Computed values

Task: estimate the RPBE on r2SCAN geometries result for Hf impurity in tetragonal copper dialuminide in I4/mcm (rich limits set by the pure elements or spontaneous vacancies, ignoring other compounds) (remark: the same calculation in r2SCAN missed its lab check).
Answer: equilibrium activation energy of diffusion by Al vacancies, from its most stable site (Cu-rich) 1.68 eV and equilibrium activation energy of diffusion by Al vacancies, from its most stable site (Al-rich) 1.90 eV